Computed values

Task: estimate the LAK + Boltzmann transport with a constant mean free path result for CaPd$_2$As$_2$ (I4/mmm) (relaxed using the r2SCAN functional) (remark: the same calculation in r2SCAN missed its lab check).
Answer: initial slope dρ_H/dB of the ordinary Hall resistivity for B ∥ a at 295 K (negative if electron-like) -0.453 ×10⁻¹⁰ m³/C, normal Hall coefficient at 295 K in a weak magnetic field parallel to c (negative for n-type conduction) -0.167 ×10⁻¹⁰ m³/C and direction-averaged ordinary low-field Hall coefficient R$_H$ at 295 K (negative for electrons) -0.357 ×10⁻¹⁰ m³/C

Q: What does PBEsol + Boltzmann transport with a constant relaxation time give for Pd$_3$B (Pnma) (at the r2SCAN equilibrium geometry, lattice constants ordered c < a < b) (remark: the same calculation in r2SCAN missed its lab check on Hall coefficients for a constant mean free path)?
A: The initial slope dρ_H/dB of the ordinary Hall resistivity for B ∥ a at 295 K (negative if electron-like) is 0.857 ×10⁻¹⁰ m³/C, the ordinary R$_H$ (B ∥ b, B → 0, 295 K) is 0.739 ×10⁻¹⁰ m³/C, the normal Hall coefficient at 295 K in a weak magnetic field parallel to c (negative for n-type conduction) is -4.68 ×10⁻¹⁰ m³/C and the direction-averaged ordinary low-field Hall coefficient R$_H$ at 295 K (negative for electrons) is -1.03 ×10⁻¹⁰ m³/C.

Q: What does PBEsol + Boltzmann transport with a constant mean free path give for Mg$_3$Pt$_2$Al (Fd-3m) (relaxed using the r2SCAN functional) (remark: the same calculation in r2SCAN missed its lab check)?
A: The low-field Hall coefficient R$_0$ at T = 295 K is -0.758 ×10⁻¹⁰ m³/C.

Task: estimate the LAK + Boltzmann transport with a constant relaxation time result for LuRh$_3$B$_2$ (P6/mmm) (relaxed using the r2SCAN functional) (remark: the same calculation in r2SCAN missed its lab check on Hall coefficients for a constant mean free path; may not be converged; so anisotropic that a polycrystal's value can lie far from the mean).
Answer: initial slope dρ_H/dB of the ordinary Hall resistivity for B ∥ a at 295 K (negative if electron-like) 2.06 ×10⁻¹⁰ m³/C, normal Hall coefficient at 295 K in a weak magnetic field parallel to c (negative for n-type conduction) 1.58 ×10⁻¹⁰ m³/C and direction-averaged ordinary low-field Hall coefficient R$_H$ at 295 K (negative for electrons) 1.90 ×10⁻¹⁰ m³/C

Task: estimate the r2SCAN + SOC + Boltzmann transport with a constant mean free path result for Ta$_3$Sb (Pm-3n) (relaxed using the r2SCAN functional) (remark: the same calculation in r2SCAN missed its lab check).
Answer: low-field Hall coefficient R$_0$ at T = 295 K 8.52 ×10⁻¹⁰ m³/C

Task: estimate the r2SCAN + SOC + Boltzmann transport with a constant relaxation time result for In$_4$PbBi$_3$ (I4/mcm) (relaxed using the r2SCAN functional) (remark: the same calculation in r2SCAN missed its lab check on Hall coefficients for a constant mean free path; without dispersion, so weakly bound layers or chains may lie too far apart; so anisotropic that a polycrystal's value can lie far from the mean).
Answer: initial slope dρ_H/dB of the ordinary Hall resistivity for B ∥ a at 295 K (negative if electron-like) 5.51 ×10⁻¹⁰ m³/C, normal Hall coefficient at 295 K in a weak magnetic field parallel to c (negative for n-type conduction) 2.24 ×10⁻¹⁰ m³/C and direction-averaged ordinary low-field Hall coefficient R$_H$ at 295 K (negative for electrons) 4.42 ×10⁻¹⁰ m³/C

Task: estimate the LAK + Boltzmann transport with a constant mean free path result for LuNi$_2$B$_2$C (I4/mmm) (relaxed using the r2SCAN functional) (remark: the same calculation in r2SCAN missed its lab check).
Answer: initial slope dρ_H/dB of the ordinary Hall resistivity for B ∥ a at 295 K (negative if electron-like) -2.51 ×10⁻¹⁰ m³/C, normal Hall coefficient at 295 K in a weak magnetic field parallel to c (negative for n-type conduction) -2.30 ×10⁻¹⁰ m³/C and direction-averaged ordinary low-field Hall coefficient R$_H$ at 295 K (negative for electrons) -2.44 ×10⁻¹⁰ m³/C

Q: What does LAK + Boltzmann transport with a constant mean free path give for L12 Ni$_3$Ge (relaxed using the r2SCAN functional) (remark: the same calculation in r2SCAN missed its lab check; the mean Hall coefficient's sign depends on the scattering that is assumed)?
A: The low-field Hall coefficient R$_0$ at T = 295 K is 0.534 ×10⁻¹⁰ m³/C.

Q: What does r2SCAN + SOC + Boltzmann transport with a constant relaxation time give for TaReSi (P-62m) (relaxed using the r2SCAN functional) (remark: the same calculation in r2SCAN missed its lab check on Hall coefficients for a constant mean free path; the mean Hall coefficient's sign depends on the scattering that is assumed; may not be converged)?
A: The initial slope dρ_H/dB of the ordinary Hall resistivity for B ∥ a at 295 K (negative if electron-like) is -2.31 ×10⁻¹⁰ m³/C, the normal Hall coefficient at 295 K in a weak magnetic field parallel to c (negative for n-type conduction) is 0.808 ×10⁻¹⁰ m³/C and the direction-averaged ordinary low-field Hall coefficient R$_H$ at 295 K (negative for electrons) is -1.27 ×10⁻¹⁰ m³/C.

Task: estimate the r2SCAN + SOC + Boltzmann transport with a constant relaxation time result for Rh$_3$Te$_4$ (C2/m) (r2SCAN-relaxed structure, b < c < a) (remark: the same calculation in r2SCAN missed its lab check on Hall coefficients for a constant mean free path; a component's sign depends on the scattering that is assumed).
Answer: direction-averaged ordinary low-field Hall coefficient R$_H$ at 295 K (negative for electrons) 2.19 ×10⁻¹⁰ m³/C

Q: What does LAK + Boltzmann transport with a constant relaxation time give for Zr3Cu4Ge2 (P-62m) (r2SCAN structure) (remark: the same calculation in r2SCAN missed its lab check on Hall coefficients for a constant mean free path)?
A: The initial slope dρ_H/dB of the ordinary Hall resistivity for B ∥ a at 295 K (negative if electron-like) is -2.21 ×10⁻¹⁰ m³/C, the normal Hall coefficient at 295 K in a weak magnetic field parallel to c (negative for n-type conduction) is 1.58 ×10⁻¹⁰ m³/C and the direction-averaged ordinary low-field Hall coefficient R$_H$ at 295 K (negative for electrons) is -0.946 ×10⁻¹⁰ m³/C.

Q: What does r2SCAN + Boltzmann transport with a constant mean free path give for ZrCu$_2$Cd (Fm-3m) (relaxed using the r2SCAN functional) (remark: this method missed its lab check)?
A: The low-field Hall coefficient R$_0$ at T = 295 K is 3.74 ×10⁻¹⁰ m³/C.

Q: What does r2SCAN + Boltzmann transport with a constant mean free path give for marcasite-type CuSe$_2$ (at the r2SCAN equilibrium geometry, lattice constants ordered c < a < b) (remark: this method missed its lab check)?
A: The initial slope dρ_H/dB of the ordinary Hall resistivity for B ∥ a at 295 K (negative if electron-like) is 1.18 ×10⁻¹⁰ m³/C, the ordinary R$_H$ (B ∥ b, B → 0, 295 K) is 1.81 ×10⁻¹⁰ m³/C, the normal Hall coefficient at 295 K in a weak magnetic field parallel to c (negative for n-type conduction) is 3.35 ×10⁻¹⁰ m³/C and the direction-averaged ordinary low-field Hall coefficient R$_H$ at 295 K (negative for electrons) is 2.12 ×10⁻¹⁰ m³/C.

Q: What does PBEsol + Boltzmann transport with a constant relaxation time give for Ni2In-type Zr$_2$Al (relaxed using the r2SCAN functional) (remark: the same calculation in r2SCAN missed its lab check on Hall coefficients for a constant mean free path; a component's sign depends on the scattering that is assumed)?
A: The initial slope dρ_H/dB of the ordinary Hall resistivity for B ∥ a at 295 K (negative if electron-like) is -0.358 ×10⁻¹⁰ m³/C, the normal Hall coefficient at 295 K in a weak magnetic field parallel to c (negative for n-type conduction) is 4.53 ×10⁻¹⁰ m³/C and the direction-averaged ordinary low-field Hall coefficient R$_H$ at 295 K (negative for electrons) is 1.27 ×10⁻¹⁰ m³/C.

Q: What does PBEsol + Boltzmann transport with a constant relaxation time give for FeB-type HfSi (Pnma) (r2SCAN structure, axes b < c < a) (remark: the same calculation in r2SCAN missed its lab check on Hall coefficients for a constant mean free path)?
A: The initial slope dρ_H/dB of the ordinary Hall resistivity for B ∥ a at 295 K (negative if electron-like) is -14.3 ×10⁻¹⁰ m³/C, the ordinary R$_H$ (B ∥ b, B → 0, 295 K) is -24.0 ×10⁻¹⁰ m³/C, the normal Hall coefficient at 295 K in a weak magnetic field parallel to c (negative for n-type conduction) is -10.7 ×10⁻¹⁰ m³/C and the direction-averaged ordinary low-field Hall coefficient R$_H$ at 295 K (negative for electrons) is -16.3 ×10⁻¹⁰ m³/C.

Task: estimate the r2SCAN + Boltzmann transport with a constant relaxation time result for hcp Sr (P63/mmc) (r2SCAN structure) (remark: this method missed its lab check on Hall coefficients for a constant mean free path).
Answer: initial slope dρ_H/dB of the ordinary Hall resistivity for B ∥ a at 295 K (negative if electron-like) 1.09 ×10⁻¹⁰ m³/C, normal Hall coefficient at 295 K in a weak magnetic field parallel to c (negative for n-type conduction) 14.5 ×10⁻¹⁰ m³/C and direction-averaged ordinary low-field Hall coefficient R$_H$ at 295 K (negative for electrons) 5.58 ×10⁻¹⁰ m³/C

Task: estimate the HSE06 + Boltzmann transport with a constant relaxation time result for BaAlGe (P-6m2) (r2SCAN structure) (remark: the same calculation in r2SCAN missed its lab check on Hall coefficients for a constant mean free path; the lattice has imaginary phonons at 295 K in one or more functionals; so anisotropic that a polycrystal's value can lie far from the mean).
Answer: initial slope dρ_H/dB of the ordinary Hall resistivity for B ∥ a at 295 K (negative if electron-like) 4.27 ×10⁻¹⁰ m³/C, normal Hall coefficient at 295 K in a weak magnetic field parallel to c (negative for n-type conduction) -2.46 ×10⁻¹⁰ m³/C and direction-averaged ordinary low-field Hall coefficient R$_H$ at 295 K (negative for electrons) 2.03 ×10⁻¹⁰ m³/C

Task: estimate the r2SCAN + Boltzmann transport with a constant relaxation time result for LuCu$_2$ (Imma) (r²SCAN geometry, a < b < c setting) (remark: this method missed its lab check on Hall coefficients for a constant mean free path).
Answer: initial slope dρ_H/dB of the ordinary Hall resistivity for B ∥ a at 295 K (negative if electron-like) -0.421 ×10⁻¹⁰ m³/C, ordinary R$_H$ (B ∥ b, B → 0, 295 K) 0.337 ×10⁻¹⁰ m³/C, normal Hall coefficient at 295 K in a weak magnetic field parallel to c (negative for n-type conduction) 1.54 ×10⁻¹⁰ m³/C and direction-averaged ordinary low-field Hall coefficient R$_H$ at 295 K (negative for electrons) 0.486 ×10⁻¹⁰ m³/C

Task: estimate the r2SCAN + SOC + Boltzmann transport with a constant relaxation time result for LaZnSn (P6$_3$/mmc) (relaxed using the r2SCAN functional) (remark: the same calculation in r2SCAN missed its lab check on Hall coefficients for a constant mean free path; the mean Hall coefficient's sign depends on the scattering that is assumed).
Answer: initial slope dρ_H/dB of the ordinary Hall resistivity for B ∥ a at 295 K (negative if electron-like) 7.41 ×10⁻¹⁰ m³/C, normal Hall coefficient at 295 K in a weak magnetic field parallel to c (negative for n-type conduction) 22.3 ×10⁻¹⁰ m³/C and direction-averaged ordinary low-field Hall coefficient R$_H$ at 295 K (negative for electrons) 12.4 ×10⁻¹⁰ m³/C

Q: What does PBEsol + Boltzmann transport with a constant mean free path give for rock-salt LaS (relaxed using the r2SCAN functional) (remark: the same calculation in r2SCAN missed its lab check; without dispersion, so weakly bound layers or chains may lie too far apart)?
A: The low-field Hall coefficient R$_0$ at T = 295 K is -2.72 ×10⁻¹⁰ m³/C.

Task: estimate the r2SCAN + Boltzmann transport with a constant relaxation time result for MoGe2 (Pnma) (r2SCAN structure, axes b < a < c) (remark: this method missed its lab check on Hall coefficients for a constant mean free path; a component's sign depends on the scattering that is assumed).
Answer: initial slope dρ_H/dB of the ordinary Hall resistivity for B ∥ a at 295 K (negative if electron-like) -2.43 ×10⁻¹⁰ m³/C, ordinary R$_H$ (B ∥ b, B → 0, 295 K) -83.8 ×10⁻¹⁰ m³/C, normal Hall coefficient at 295 K in a weak magnetic field parallel to c (negative for n-type conduction) -68.2 ×10⁻¹⁰ m³/C and direction-averaged ordinary low-field Hall coefficient R$_H$ at 295 K (negative for electrons) -51.5 ×10⁻¹⁰ m³/C

Task: estimate the HSE06 + Boltzmann transport with a constant mean free path result for Ba3Ga2Al3 (P63/mmc) (r2SCAN structure) (remark: the same calculation in r2SCAN missed its lab check; a component's sign depends on the scattering that is assumed).
Answer: initial slope dρ_H/dB of the ordinary Hall resistivity for B ∥ a at 295 K (negative if electron-like) 10.6 ×10⁻¹⁰ m³/C, normal Hall coefficient at 295 K in a weak magnetic field parallel to c (negative for n-type conduction) 6.42 ×10⁻¹⁰ m³/C and direction-averaged ordinary low-field Hall coefficient R$_H$ at 295 K (negative for electrons) 9.20 ×10⁻¹⁰ m³/C

Task: estimate the HSE06 + Boltzmann transport with a constant mean free path result for Li$_2$AgAl (F-43m) (relaxed using the r2SCAN functional) (remark: the same calculation in r2SCAN missed its lab check).
Answer: low-field Hall coefficient R$_0$ at T = 295 K 0.616 ×10⁻¹⁰ m³/C

Q: What does r2SCAN + Boltzmann transport with a constant relaxation time give for Sc$_4$Rh$_7$Ge$_6$ (Im-3m) (relaxed using the r2SCAN functional) (remark: this method missed its lab check on Hall coefficients for a constant mean free path)?
A: The low-field Hall coefficient R$_0$ at T = 295 K is 0.946 ×10⁻¹⁰ m³/C.

Task: estimate the r2SCAN + SOC + Boltzmann transport with a constant mean free path result for RuB$_2$ (Pmmn) (structure optimized with r2SCAN, axes chosen so that b > c > a) (remark: the same calculation in r2SCAN missed its lab check; a component's sign depends on the scattering that is assumed).
Answer: initial slope dρ_H/dB of the ordinary Hall resistivity for B ∥ a at 295 K (negative if electron-like) -2.66 ×10⁻¹⁰ m³/C, ordinary R$_H$ (B ∥ b, B → 0, 295 K) -0.701 ×10⁻¹⁰ m³/C, normal Hall coefficient at 295 K in a weak magnetic field parallel to c (negative for n-type conduction) 4.23 ×10⁻¹⁰ m³/C and direction-averaged ordinary low-field Hall coefficient R$_H$ at 295 K (negative for electrons) 0.289 ×10⁻¹⁰ m³/C

Task: estimate the PBEsol + Boltzmann transport with a constant mean free path result for HfNi3 (P63/mmc) (r2SCAN structure) (remark: the same calculation in r2SCAN missed its lab check; the mean Hall coefficient's sign depends on the scattering that is assumed; so anisotropic that a polycrystal's value can lie far from the mean).
Answer: initial slope dρ_H/dB of the ordinary Hall resistivity for B ∥ a at 295 K (negative if electron-like) -4.60 ×10⁻¹⁰ m³/C, normal Hall coefficient at 295 K in a weak magnetic field parallel to c (negative for n-type conduction) 11.1 ×10⁻¹⁰ m³/C and direction-averaged ordinary low-field Hall coefficient R$_H$ at 295 K (negative for electrons) 0.631 ×10⁻¹⁰ m³/C

Q: What does PBEsol + Boltzmann transport with a constant relaxation time give for ZrIn$_2$ (I4$_1$/amd) (relaxed using the r2SCAN functional) (remark: the same calculation in r2SCAN missed its lab check on Hall coefficients for a constant mean free path; a component's sign depends on the scattering that is assumed)?
A: The initial slope dρ_H/dB of the ordinary Hall resistivity for B ∥ a at 295 K (negative if electron-like) is 2.31 ×10⁻¹⁰ m³/C, the normal Hall coefficient at 295 K in a weak magnetic field parallel to c (negative for n-type conduction) is -1.37 ×10⁻¹⁰ m³/C and the direction-averaged ordinary low-field Hall coefficient R$_H$ at 295 K (negative for electrons) is 1.08 ×10⁻¹⁰ m³/C.

Q: What does r2SCAN + SOC + Boltzmann transport with a constant mean free path give for CaCu5-type LaCu$_5$ (relaxed using the r2SCAN functional) (remark: the same calculation in r2SCAN missed its lab check; a component's sign depends on the scattering that is assumed; so anisotropic that a polycrystal's value can lie far from the mean)?
A: The initial slope dρ_H/dB of the ordinary Hall resistivity for B ∥ a at 295 K (negative if electron-like) is -0.725 ×10⁻¹⁰ m³/C, the normal Hall coefficient at 295 K in a weak magnetic field parallel to c (negative for n-type conduction) is -7.86 ×10⁻¹⁰ m³/C and the direction-averaged ordinary low-field Hall coefficient R$_H$ at 295 K (negative for electrons) is -3.10 ×10⁻¹⁰ m³/C.

Task: estimate the LAK + Boltzmann transport with a constant relaxation time result for D022 VNi$_3$ (relaxed using the r2SCAN functional) (remark: the same calculation in r2SCAN missed its lab check on Hall coefficients for a constant mean free path; a component's sign depends on the scattering that is assumed).
Answer: initial slope dρ_H/dB of the ordinary Hall resistivity for B ∥ a at 295 K (negative if electron-like) 1.41 ×10⁻¹⁰ m³/C, normal Hall coefficient at 295 K in a weak magnetic field parallel to c (negative for n-type conduction) 4.74 ×10⁻¹⁰ m³/C and direction-averaged ordinary low-field Hall coefficient R$_H$ at 295 K (negative for electrons) 2.52 ×10⁻¹⁰ m³/C

Task: estimate the LAK + Boltzmann transport with a constant mean free path result for Li2PtIn (F-43m) (r2SCAN structure) (remark: the same calculation in r2SCAN missed its lab check; the mean Hall coefficient's sign depends on the scattering that is assumed).
Answer: low-field Hall coefficient R$_0$ at T = 295 K -0.207 ×10⁻¹⁰ m³/C

Q: What does r2SCAN + Boltzmann transport with a constant mean free path give for HfIrGe (Pnma) (after r2SCAN structural relaxation, unit cell with b < a < c) (remark: this method missed its lab check; the mean Hall coefficient's sign depends on the scattering that is assumed; the bands' parts of the mean Hall coefficient nearly cancel, so unequal scattering could change even its sign)?
A: The initial slope dρ_H/dB of the ordinary Hall resistivity for B ∥ a at 295 K (negative if electron-like) is -1.55 ×10⁻¹⁰ m³/C, the ordinary R$_H$ (B ∥ b, B → 0, 295 K) is 1.08 ×10⁻¹⁰ m³/C, the normal Hall coefficient at 295 K in a weak magnetic field parallel to c (negative for n-type conduction) is 0.453 ×10⁻¹⁰ m³/C and the direction-averaged ordinary low-field Hall coefficient R$_H$ at 295 K (negative for electrons) is -0.003 ×10⁻¹⁰ m³/C.

Q: What does PBEsol + Boltzmann transport with a constant mean free path give for La$_2$B$_3$Br (P-6m2) (relaxed using the r2SCAN functional) (remark: the same calculation in r2SCAN missed its lab check; the mean Hall coefficient's sign depends on the scattering that is assumed)?
A: The initial slope dρ_H/dB of the ordinary Hall resistivity for B ∥ a at 295 K (negative if electron-like) is -8.74 ×10⁻¹⁰ m³/C, the normal Hall coefficient at 295 K in a weak magnetic field parallel to c (negative for n-type conduction) is 3.24 ×10⁻¹⁰ m³/C and the direction-averaged ordinary low-field Hall coefficient R$_H$ at 295 K (negative for electrons) is -4.75 ×10⁻¹⁰ m³/C.